Simulation summary

niobium vanadium silicide (NbVSi) (No. 156)
functional: r²SCAN
basal-plane ρλ: 10.61 10⁻¹⁶ Ω m²
product of resistivity and electron mean free path along the c direction: 13.55 10⁻¹⁶ Ω m²